Computed values

Crystal & Space group & Method & Formation enthalpy [eV per atom] \\
\hline
Cl$_{6}$CoLi$_{4}$ & #9 & r2SCAN+U & -1.74 \\